DFT-PBEsol gives P incorporated on the Te sublattice (PTe) in In₃SbTe₂ in C2/m (1 in every 10 substituted) an energy of substitution of 0.68 eV. DFT-PBEsol predicts that Cu incorporated on the Ni sublattice (CuNi) (site 1 of 5) in MoMnNi₁₄ in P4/mmm (1 in every 28 substituted) has an energy of substitution of -0.10 eV. hybrid DFT (HSE06) predicts that Ti substituting for Mn (next to 4 Mn and 4 Sn) in Mn2CoSn in F-43m (1 in 16) (remark: doubtful: it includes the strain energy of another functional's geometry) has an energy of substitution of -0.03 eV. PET-OMAD-S (machine-learned potential) predicts that Ge substituting for P (site 2 of 4) in InAl7P4As4 in Pm (1 in 16) has an energy of substitution of 1.86 eV. hybrid DFT (HSE06) predicts that In incorporated on the Sr sublattice (InSr) in double perovskite Sr₂AlTaO₆ (1 in every 8 substituted) has an energy of substitution of 6.11 eV. r2SCAN+D3(BJ) gives As incorporated on the Se sublattice (AsSe) (site 2 of 3) in a sheet of PtSSe (1 in every 9 substituted) (remark: doubtful: it includes the strain energy of another functional's geometry) an energy of substitution of 1.21 eV. DFT (r2SCAN) gives F incorporated on the O sublattice (FO) (1-fold site) in RbInMo₂O₈ in P3̄m1 (1 in every 24 substituted) an energy of substitution of 0.28 eV. TM gives As incorporated on the S sublattice (AsS) (site 1 of 3) in wurtz-stannite Ag₂CdSiS₄ (1 in every 16 substituted) (remark: doubtful: it includes the strain energy of another functional's geometry) an energy of substitution of 1.73 eV. optPBE-vdW gives Cd incorporated on the Bi sublattice (CdBi) (site 2 of 2) in Ge₂Bi₂Te₅ in R3m (1 in every 8 substituted) an energy of substitution of -0.12 eV. r2SCAN+rVV10+SOC predicts that P incorporated on the Po sublattice (PPo) in Pb₂Bi₂S₃Po₂ in P3̄m1 (1 in every 8 substituted) (remark: doubtful: it includes the strain energy of another functional's geometry) has an energy of substitution of 0.86 eV. DFT (LDA) predicts that P incorporated on the Te sublattice (PTe) (site 3 of 3) in ZrTe₃ in P2₁/m (1 in every 24 substituted) has an energy of substitution of 1.61 eV. WC gives Si substituting for Al (site 2 of 3) in Ga5Al3Sb8 in Cm (1 in 6) (remark: doubtful: it includes the strain energy of another functional's geometry) an energy of substitution of 1.20 eV. DFT (LDA) predicts that Ga substituting for Si in FeSi2 in P4/mmm (1 in 16) (remark: doubtful: it includes the strain energy of another functional's geometry) has an energy of substitution of 0.29 eV. r2SCAN+SOC predicts that Cs incorporated on the Rb sublattice (CsRb) (8-fold site) in Rb₄CdCl₆ in R3̄c (1 in every 16 substituted) (remark: doubtful: it includes the strain energy of another functional's geometry) has an energy of substitution of -0.05 eV. PET-OMAD-S (machine-learned potential) gives Ga incorporated on the Al sublattice (GaAl) in ordered Hf₀.₅Ti₀.₅Al₂ in F4̄3m (1 in every 32 substituted) an energy of substitution of -0.06 eV. rVV10 gives S incorporated on the I sublattice (SI) in LaFBrI in R3m (1 in every 7 substituted) an energy of substitution of 2.16 eV. SevenNet-l3i5 (machine-learned potential) predicts that Re substituting for Ge (6-fold site) in gamma-Ge3N4 in Fd-3m (1 in 12) has an energy of substitution of 1.62 eV. hybrid DFT (HSE06) gives Pt substituting for Zn in Zn2PN3 in Cmc21 (1 in 12) an energy of substitution of 4.07 eV. r2SCAN+D3(BJ)-ATM gives As substituting for P in SrTiP2O8 in C2/c (1 in 8) (remark: doubtful: it includes the strain energy of another functional's geometry) an energy of substitution of 4.20 eV. hybrid DFT (HSE06) gives C incorporated on the B sublattice (CB) (6-fold site) in IrB₃ in P6₃/mmc (1 in every 54 substituted) an energy of substitution of 2.52 eV. r2SCAN+rVV10 predicts that Sb incorporated on the Cd sublattice (SbCd) in AgCuCdSiS₄ in I4̄ (1 in every 4 substituted) (remark: doubtful) has an energy of substitution of 2.64 eV. r2SCAN+rVV10 predicts that Ge substituting for Si (next to 4 Mn and 1 Si) in MnFeSi4 in P4/mmm (1 in 36) (remark: doubtful: it includes the strain energy of another functional's geometry) has an energy of substitution of 0.52 eV. DFT (LDA) predicts that As incorporated on the Sb sublattice (AsSb) in Mg₂InSbN₄ in Pmn2₁ (1 in every 4 substituted) (remark: doubtful: it includes the strain energy of another functional's geometry) has an energy of substitution of -0.57 eV. DFT (r2SCAN) predicts that Pd incorporated on the Cu sublattice (PdCu) (site 1 of 2) in Cu₃AsS₄ in I4̄2m (1 in every 15 substituted) has an energy of substitution of 0.67 eV. PET-MAD-S 1.6 (machine-learned potential) gives B incorporated on the N sublattice (BN) in Zr₃InN₂ in P6₃/mmc (1 in every 12 substituted) an energy of substitution of 2.03 eV. r2SCAN+rVV10 predicts that Co incorporated on the Ni sublattice (CoNi) in PdNiF₆ in R3̄ (1 in every 4 substituted) has an energy of substitution of -0.26 eV. hybrid DFT (HSE06) predicts that In substituting for Al in W2MoAl in P42/mmc (1 in 8) has an energy of substitution of 1.93 eV. TPSS gives Zr incorporated on the Sc sublattice (ZrSc) (14-fold site) in Mg₅Sc₃ in Cmmm (1 in every 12 substituted) (remark: doubtful: it includes the strain energy of another functional's geometry) an energy of substitution of 0.35 eV. DFT-PBEsol gives Pb incorporated on the Ga sublattice (PbGa) (next to 3 As and 1 Sb) in ordered In₀.₂Ga₀.₈As₀.₆Sb₀.₄ in R3m (1 in every 12 substituted) (remark: doubtful: it relaxed to a cell whose proportions differ from the given one's by over 8%) an energy of substitution of 1.05 eV. hybrid DFT (HSE06) gives Al substituting for Si (site 1 of 4) in Ge5Si4C in Imm2 (1 in 20) (remark: doubtful: it includes the strain energy of another functional's geometry) an energy of substitution of -0.19 eV. DFT (r2SCAN) predicts that Zn incorporated on the In sublattice (ZnIn) in InGa₅Sb₆ in P1 (1 in every 4 substituted) (remark: doubtful) has an energy of substitution of 0.17 eV. DFT (r2SCAN) predicts that C incorporated on the Ge sublattice (CGe) (site 3 of 5) in SnGe₅Si₈ in Imm2 (1 in every 10 substituted) (remark: doubtful) has an energy of substitution of 1.80 eV.